Computed values

Formula & Symmetry & Case & Functional & Remark & Calculated band gap [eV] \\
\hline
LaAuGa6 & P4/mmm & +1% (100) biaxial strain & hybrid DFT (HSE06) & - & 0.00 \\
BaPdO3 & P6322 & - & hybrid DFT (HSE06) & - & 3.38 \\
NiCoS2 & P-4m2 & uniaxial strain ε = +1.5% along [100] & hybrid DFT (HSE06) & doubtful: the cells may be in different spin or electronic states, so their differences needn't come from the stated change & 0.41 \\
SnSTe & P-6m2 & on the lattice of TiSTe & hybrid DFT (HSE06) & - & 0.00 \\
Pt2Ga2Al & P-3m1 & - & DFT-PBEsol & - & 0.00 \\
AsFCl2 & Cm & P = 6 GPa & DFT (LDA) & - & 2.55 \\
GaInSSe & R3m & - & HISS & - & 0.00 \\
K2ZnGeCl6 & R3 & +3% biaxial strain in the (10-10) plane & DFT (LDA) & - & 3.53 \\
LaH2I & P-3m1 & applied [11-20]–[0001] shear of +5.4% & DD-r2SCANH & - & 3.67 \\
AgCuSc2S4 & I-42m & - & hybrid DFT (HSE06) & - & 2.53 \\
CdGePAs & I212121 & - & hybrid DFT (HSE06) & - & 1.06 \\
LuP2O4Cl & P4/mmm & - & DFT (r2SCAN) & doubtful: the gap is so narrow that the bands may be crossed or inverted & 0.10 \\